According to r2SCAN+rVV10, a sheet of β-PbO (Pbcm) (1 layer) has a cleavage energy of 0.36 J/m².
At the DFT-LDA level, a two-dimensional crystal of CdBiO2Cl (P2_1/m) (number of layers: 1) shows a cleavage energy of 0.83 J/m².
At the PBE+D3(BJ) level, a two-dimensional crystal of 1T-platinum(IV) selenide (2-layer stack) shows a cleavage energy of 0.70 J/m².
According to rev-vdW-DF2, a two-dimensional crystal of ordered W0.5Mo0.5S2 (Pmmn) (number of layers: 1) has a cleavage energy of 0.37 J/m².
At the PBE+D3(BJ) level, a two-dimensional crystal of ordered SnS1.5Se0.5 (Cm) (2-layer stack) shows a cleavage energy of 0.35 J/m².
According to PBE+D3(BJ), a two-dimensional crystal of indium(II) sulfide (P6_3/mmc) (4-layer stack) has a cleavage energy of 0.30 J/m².
According to DFT (PBEsol), a sheet of PtS2 (P-3m1) (3 layers) (remark: doubtful: it includes the strain energy of another functional's geometry) has a cleavage energy of 0.10 J/m².
According to PET-OMat-S+D3(BJ) (machine-learned potential), a two-dimensional crystal of 3R-tungsten(IV) sulfide (number of layers: 1) has a cleavage energy of 0.51 J/m².
According to PBE+D3(BJ), a sheet of MoTe2 (P21/m) (2 layers) has a cleavage energy of 0.61 J/m².
According to SevenNet-l3i5+D3(BJ) (machine-learned potential), a two-dimensional crystal of gallium monosulfide (R-3m) (3-layer stack) has a cleavage energy of 0.31 J/m².
According to PBE+D3(BJ), a two-dimensional crystal of NbWTe4 (Pmn2_1) (2-layer stack) has a cleavage energy of 0.71 J/m².
According to PBE+D3(BJ), a two-dimensional crystal of hafnium trisulphide (P2_1/m) (2-layer stack) has a cleavage energy of 0.41 J/m².